DFT results

DFT (r2SCAN) predicts that Pd21Pb2P6 (palladium lead phosphide) (Fm-3m, No. 225) has a net magnetization of 0.00 μB/atom.

HSEsol gives ScGaO3 (C2/m) a net magnetization of 0.00 μB/atom.

r²SCAN+rVV10 gives Hg24Cd7TiSe32 (mercury cadmium titanium selenide) (Cm, No. 8) (remark: the magnetic order is undecided) a net magnetization of 0.02 μB/atom.

DFT (r2SCAN) predicts that Ti3ON (C2/m, No. 12) has a net magnetization of 0.00 μB/atom.

optB86b-vdW gives GaAl16As15S48 (Cm, No. 8) a net magnetization of 0.00 μB/atom.

DFT (r2SCAN) predicts that Sb5Se5S2 (C2/m) has a net magnetization of 0.00 μB/atom.

DFT (r2SCAN) predicts that TbCoSi2 (terbium cobalt silicide) (Cmcm, No. 63) (remark: 4f moments left out) has a net magnetization of 0.00 μB/atom.

DFT (r2SCAN) predicts that the La-Pd-Au compound LaPd2Au (Pmma, No. 51) has a net magnetization of 0.00 μB/atom.